Computed values

Formula; Space group; Case; Theory; Computed band-gap energy [eV]
CsKMnF2Cl4; I-4m2; -; HSE; 2.09
Mg3Cd2O5; C2/m; on the lattice of Mg3Zn2O5; vdW-DF3-opt2; 2.00
Cd2Hg2Zn3Te7; R3m; -; PBEsol0+SOC; 1.33
AlTlSb2; I-42d; -; GGA-PBEsol; 0.00